Calculated properties

Task: estimate the rev-vdW-DF2 result for Ag in place of one Ti atom 4.0 Å below the Al-terminated Al3Ti(110) surface.
Answer: Δz of Ag from the topmost clean-surface atoms (positive outward) -3.77 Å, deviation of the silver atom from the regular lattice position 0.25 Å, distance from the silver atom to its nearest aluminum neighbor 2.71 Å, AIM atomic charge q_Ag -1.05 e and max. host atom displacement 0.23 Å

Q: What does rev-vdW-DF2 on r²SCAN+rVV10 geometries give for single Ta atom on freestanding pristine monolayer GaSe (remark: not checked against measurements; the highest hop lies on one face, not in the crossing; a lower state that displaces an atom of the sheet isn't counted)?
A: The activation energy for penetration of the sheet from its lowest-energy site is 3.36 eV.

Q: What does r²SCAN+rVV10 give for a free-standing (-101) film of 8 cation layers cut from monoclinic (P21/c) ZrO2 (with 3 NH3 taken up on each face per 35 Å² cell) (remark: not checked against measurements; some molecules are loosely bound and turn easily; sensitive to the arrangement of H)?
A: The bulk-referenced out-of-plane strain between cation planes 7 and 8 (labeled from the higher-vacuum-level side) is -2.5 %.

Q: What does ωB97M(2)//PBE0-D3(BJ) give for the gas-phase reaction SiI3CH2CHCH2 → SiI2CHCHCH2 + HI (remark: the same calculation in ωB97M-V missed its lab check on main-group barriers)?
A: The single-step activation enthalpy at 298 K is 298.5 kJ/mol.

Task: estimate the r²SCAN+rVV10 result for the reaction O-H* + Hf(NMe2)4 → O-Hf(NMe2)3* + HNMe2 (first ligand exchange) on AlN(10-10) passivated with OH on Al and H on N, one on each top-layer atom (in-plane supercell area 0.93 nm²).
Answer: zero-point energy correction to the adsorption energy before reaction 0.01 eV and zero-point energy correction to the reaction energy from the separated reactants to the separated products 0.03 eV

Q: What does r²SCAN+rVV10 give for a top Ga atom (originally bonded to 3 N and 3 F) carrying 1 hfac (the surface has 1 F fewer) on GaN(0001), with three F for every four top Ga atoms (1.40 nm² cell) (remark: the polar slab has an unscreened field)?
A: The Bader net atomic charge (NAC) of Ga is 1.77 e, the combined Bader charge of the ligands is -0.71 e, the outward displacement of the Ga atom is -0.15 Å, the smallest bond length linking the gallium atom to the surface is 1.91 Å and the number of surface atoms still bonded to the Ga atom is 3.

Q: What does HSE06 hybrid DFT give for an O atom (bonded to 3 Al at 1.74 to 1.89 Å; 2.5 Å from the defect's centre; 5.1 Å into the amorphous Al2O3 from the interface) at an O vacancy (charge 0; 5.2 Å into the amorphous Al2O3 from the interface) in a stack of a-Al2O3/a-InGa3Zn2O8 stack (remark: one small model of the interface)?
A: The ground-state IAO charge of O is -0.90 e.

Task: estimate the B2GP-PLYP-D3(BJ)//ωB97X-D3(BJ) result for the gas-phase dissociative ionization e⁻ + Al(MeCp)Me2 → AlMe2⁺ + MeCp + 2 e⁻ (remark: not checked against measurements).
Answer: thermodynamic energy threshold E_thr at 0 K 9.44 eV

Q: What does dielectric-dependent r²SCAN hybrid on r²SCAN geometries give for Al on Si's site at the Lomer edge dislocation in Si (Fd-3m) (Burgers vector 1/2⟨110⟩, line along ⟨110⟩, glide plane (001), core structure: 5/7 ring, one defect per 15.4 Å of line) (remark: the same calculation in r2SCAN missed its lab check; the crystal between the cell's cores is strongly sheared)?
A: The defect–dislocation binding energy for q = -1, positive for attraction is 1.02 eV.

Task: estimate the r2SCAN meta-GGA result for the C-decorated Σ9 (114)[1-10] symmetric tilt grain boundary in fcc Cu (interstitial solute, 0.92×10¹⁴ atoms/cm²) (remark: a lower structure may exist).
Answer: shortest carbon-copper distance 1.96 Å, Bader charge qB of the C impurity -1.03 e and increase in normal expansion over the pure, solute-free grain boundary 0.04 Å

Q: What does rev-vdW-DF2//r²SCAN+rVV10 give for the reaction O-H* + B2H6 → O-B2H5* + H2 on dehydrated a-SiO2 (1.4 free OH nm⁻², strained and exposed Si) (in-plane cell area 1.45 nm²) (remark: r2SCAN+rVV10 missed its lab check on barriers; one patch of a glass that a learned potential made; other bonds change too; the slab has a lower form)?
A: The reaction barrier from the adsorbed state is 1.10 eV and the saddle-point energy relative to the isolated reactants is 0.71 eV.

Q: What does r²SCAN with HSE06 band edges give for interstitial Na in wurtzite ZnO (P63mc) (with the pure elements as reservoirs) (remark: a lower state may be missing; not checked against measurements)?
A: The formation energy ΔEf with the Fermi level at the center of the bandgap is -0.14 eV and the thermodynamically stable charge state at EF = E_VBM + Eg/2 is 1 e.

Q: What does RPBE//rev-vdW-DF2 give for the reaction RhO(Cp)* → Rh(Cp)* + O* on Rh(211) (remark: a bond is so stretched that an adsorbate may be little more than its pieces; the barrier may be far too high, as the path may not begin at the reactant's lowest pose)?
A: The activation energy (Ea) relative to the adsorbed reactant state is 0.49 eV.

Q: What does r²SCAN+rVV10 on r²SCAN geometries give for Cu_i in amorphous La2Hf2O7 (q = -1 e, Fermi level in mid-gap, arithmetic mean over the global-minimum sites of the cells) (remark: not checked against measurements; a learned potential made the glass)?
A: The solution energy referenced to bulk Cu is 2.77 eV and the dissolution energy with respect to a free Cu atom is -1.36 eV.

Q: What does rev-vdW-DF2 on r²SCAN+rVV10 geometries give for one NO molecule in hydrogenated amorphous carbon (a-C:H) with 36% H (modelled as C96H54) (remark: not checked against measurements; the glass is a bond-switching model; the search can miss sites where the gas takes an electron or reacts; in some cells a lower path may be missing, or the barrier is only a lower bound for its path, or the gas reacts beyond the saddle)?
A: The permeation energy barrier ΔE_perm (top of the easiest pathway through the glass, with the free gas as zero), median value for 5 cells is 1.27 eV and the median of ETS − E_min for diffusion over 5 cells (TS: highest point of the easiest path through the glass, min: lowest-energy site) is 1.38 eV.

Task: estimate the LC-ωPBE-D3(BJ)/SMD//B3LYP-D4 result for the aqueous cleavage of the Si-Si bond of Si(SiH3)F2-SiH3 (a cluster model of silicon) by acid hydrolysis with H3O⁺ (3 further explicit waters, etchant at 1 mol/L, direct path with no adduct) (remark: this method missed its lab check; probably too high, as the hydronium must stay beside the bond).
Answer: G_rel of the reactant complex (RC) at 25 °C, with the infinitely separated reactants set to zero 38.3 kJ/mol, Gibbs energy of the transition state relative to the separated reactants (Si-O forms, Si-Si breaks and H transfer, 25 °C) 167.6 kJ/mol and Gibbs free energy of the product complex relative to the separated reactants at 25 °C -64.5 kJ/mol